When Mg2ZrO4 [Pbam] is calculated with r2SCAN-L, the electron band mass is 1.36 mₑ.